Q: What does DFT (r2SCAN) give for Cu in dilute solid solution in HfCrP (Pnma, no. 62) (remark: it replaces P)?
A: The dissolution enthalpy under solute-saturated conditions is 0.64 eV and the ΔV is 4.3 Å³ per solute atom.

Task: estimate the DFT (r2SCAN) result for a dilute As solute in C49 HfSi2 (Cmcm) (remark: it replaces Si).
Answer: dissolution enthalpy under solute-saturated conditions 0.86 eV and ΔV 3.7 Å³ per solute atom

Q: What does DFT (r2SCAN) give for a dilute Cu solute in ScSbSe (P4/nmm) (remark: it replaces Sc)?
A: The dissolution enthalpy under solute-saturated conditions is 0.52 eV and the ΔV is 6.1 Å³ per solute atom.

Task: estimate the DFT (r2SCAN) result for Ta in dilute solid solution in D019 Co3Pt (remark: it replaces Co).
Answer: dissolution enthalpy under solute-saturated conditions 1.15 eV, ΔV 7.0 Å³ per solute atom and magnetic moment m of the solute -0.4 μB

Q: What does DFT (r2SCAN) give for Mg in dilute solid solution in Cr3Si-type V3Ni (remark: it replaces V)?
A: The dissolution enthalpy under solute-saturated conditions is 1.28 eV and the ΔV is 3.2 Å³ per solute atom.

Task: estimate the DFT (r2SCAN) result for Si in dilute solid solution in TaW (Fd-3m, no. 227) (remark: it replaces Ta).
Answer: dissolution enthalpy under solute-saturated conditions 1.87 eV and ΔV -4.1 Å³ per solute atom

Task: estimate the DFT (r2SCAN) result for Al in dilute solid solution in δ1-molybdenum mononitride (remark: it replaces Mo).
Answer: dissolution enthalpy under solute-saturated conditions 1.18 eV and ΔV -2.7 Å³ per solute atom

Task: estimate the DFT (r2SCAN) result for Y in dilute solid solution in Cu3Au-type Mn3Ge (remark: it replaces Mn).
Answer: dissolution enthalpy under solute-saturated conditions 2.81 eV, ΔV 23.8 Å³ per solute atom and magnetic moment m of the solute 0.1 μB